Simulation summary

Calculations on LiK5O2Po (space group P4/mmm, No. 123) with r²SCAN+D3(BJ)-ATM yield a volume of 28.8 Å³/atom. With r2SCAN, we obtain for CuZr4Mg (space group P4/mmm, No. 123) a volume of 21.3 Å³/atom.